## Fr1 O3 Sb1 [R-3]
HSE06 hybrid DFT results
calculated smallest direct band-gap energy Eg,dir: 4.16 eV

## reidite (ZrSiO4) [I41/a]
r2SCAN meta-GGA results
calculated smallest direct band-gap energy Eg,dir: 4.83 eV

## Bi1 O2 Tl1 [I-4m2]
HSE06 hybrid DFT results
calculated smallest direct band-gap energy Eg,dir: 1.12 eV

## Ca1 H2 O7 P2 [C2/c]
r2SCAN meta-GGA results
calculated smallest direct band-gap energy Eg,dir: 6.55 eV

## ZnNiF6 [R-3]
HSE06 hybrid DFT results
calculated smallest direct band-gap energy Eg,dir: 3.72 eV

## tetragonal TlInSe2 [I4/mcm]
HSE06 hybrid DFT results
calculated smallest direct band-gap energy Eg,dir: 1.10 eV
measured: smallest direct gap 1.36 eV (TlSe type, single crystal, forbidden direct transition fit, optical absorption)

## Cd3 Cl8 Tl2 [R-3m]
HSE06 hybrid DFT results
calculated smallest direct band-gap energy Eg,dir: 4.75 eV

## O1 S1 Sn2 [P4/nmm]
HSE06+D3 results
calculated smallest direct band-gap energy Eg,dir: 1.80 eV
crystallographic density Dx: 5.73 g/cm^3